DFT results

Calculations on substitutional C on the O site plus added F near the a-SiO₂/a-InGaZnO₄ heterointerface (interface model 2) (2.0 Å into the amorphous InGaZnO4 from interface 1) with TASK (remark: one site in one model; a metastable level in HSE06; includes a wider rearrangement of the stack; the same calculation in HSE06 missed its lab check) yield a thermodynamic charge-state transition energy (+2/+1) measured from the valence band top of amorphous InGaZnO₄ of 1.23 eV.